Formula; Space group; Case; Method; Substitution energy E_sub [eV]
MgCdZn2Se4; I-42m; Br substituting for Se, 1 in 16; MACE-MPA-0+D3(BJ) (machine-learned potential); 0.05